DFT results

P21/c As2Se3(010) on I-42d MgGeAs2(001) | r2SCAN+rVV10 | separation work: 0.65 J/m2 | minimum atom–atom distance between film and substrate: 2.40 Å | interfacial dipole energy: 0.32 eV
tetragonal MoO$_2$(101)/rhombohedral Zr$_3$O(0001) | r2SCAN+rVV10 | separation work: 4.31 J/m2 | minimum atom–atom distance between film and substrate: 2.07 Å
cubic CoSi(100)/cubic ScSb(100) | r2SCAN+rVV10 | separation work: 1.68 J/m2 | minimum atom–atom distance between film and substrate: 2.33 Å | Φ(film) − Φ(substrate): 0.32 eV
cubic InAs(110)/orthorhombic SrGd$_2$O$_4$(001) | r2SCAN+rVV10 | separation work: 0.66 J/m2 | minimum atom–atom distance between film and substrate: 1.88 Å | interfacial dipole energy: 1.22 eV
monoclinic Pt$_3$Si(10$\bar{1}$)/cubic FeS$_2$(100) | r2SCAN+rVV10 (remark: this method failed a lab check: work of separation) | separation work: 1.61 J/m2
In(101) on C40-type TaSi$_2$(10$\bar{1}$1) | r2SCAN+rVV10 | ideal work of separation (W$_{sep}$): 1.71 J/m2 | effective work of adhesion min(W$_{sep}$, 2γ_metal): 1.03 J/m2 | wetting angle θ: 0 ° | interfacial spacing d: 1.73 Å
C2/c Bi2Se3O10(100) on Pnma Sb2S3(101) | r2SCAN+rVV10 | separation work: 0.34 J/m2 | minimum atom–atom distance between film and substrate: 2.70 Å | interfacial dipole energy: 0.80 eV
cubic LaMg(110)/hexagonal InN(11$\bar{2}$0) | r2SCAN+rVV10 (remark: this method failed a lab check: work of separation) | separation work: 2.42 J/m2
tetragonal MoO$_2$(101)/orthorhombic Zr$_3$AlN(001) | r2SCAN+rVV10 | separation work: 3.41 J/m2 | minimum atom–atom distance between film and substrate: 2.03 Å
monoclinic Ga$_4$GeO$_8$(20$\bar{1}$)/hexagonal WSe$_2$(0001) | r2SCAN+rVV10 | separation work: 0.25 J/m2 | minimum atom–atom distance between film and substrate: 3.02 Å | interfacial dipole energy: 0.82 eV
Im-3m Mo(100) on Pa-3 PdAs2(100) | r2SCAN+rVV10 | separation work: 3.74 J/m2 | minimum atom–atom distance between film and substrate: 2.50 Å | Φ(film) − Φ(substrate): -0.97 eV
hexagonal WN(10$\bar{1}$2)/tetragonal Cu$_2$CdSnS$_4$(001) | r2SCAN+rVV10 (remark: this method failed a lab check: work of separation) | separation work: 2.79 J/m2
cubic La(111)/rhombohedral AgScO$_2$(01$\bar{1}$2) | r2SCAN+rVV10 (remark: this method failed a lab check: work of separation) | separation work: 2.89 J/m2
P4/mmm MnPt(001) on Pm-3m ScAl3(100) | r2SCAN+rVV10 | separation work: 5.39 J/m2 | minimum atom–atom distance between film and substrate: 2.55 Å | Φ(film) − Φ(substrate): 0.78 eV
monoclinic SrNb$_2$O$_6$(010)/orthorhombic Sb$_2$S$_3$(100) | r2SCAN+rVV10 | separation work: 0.62 J/m2 | minimum atom–atom distance between film and substrate: 2.31 Å | interfacial dipole energy: -0.27 eV
tetragonal NiF$_2$(100)/3R-CuCrO$_2$(1$\bar{1}$02) | r2SCAN+rVV10 | separation work: 1.04 J/m2 | minimum atom–atom distance between film and substrate: 1.99 Å | interfacial dipole energy: 1.09 eV